DFT results

compound; space group; system; theory; E − E_ref per 48-atom cell (ref. = spin state with local moments up to 0.26 μB and a summed moment of 0.45 μB) [eV]
tetragonal TaP; No. 109; freestanding nanowire (growth direction [100], diameter 1.7 nm), 48 atoms per repeat, as Ta24P24, in a competing spin state with moments of up to 0.3 μB that sum to 0.74 μB; PBEsol on rescaled r2SCAN geometries; 0.009